DFT results

Calculations on Sr2PdF6 [Cmce] with r²SCAN + spin-orbit coupling (remark: The holes are so heavy that they may hop rather than move in bands, which the calculation assumes) yield a undoped Seebeck coefficient with scattering by density of states (900 K) of -430 μV/K.
Calculations on InCr2VO6 [R3] with r²SCAN+U yield a highest phonon frequency of 677 cm-1, a highest longitudinal phonon frequency at gamma of 664 cm-1, a mean phonon frequency of 385 cm-1, a Debye temperature of the mean phonon frequency of 738 K, a widest phonon gap of 11 cm-1 and a zero point energy of 71.6 meV/atom.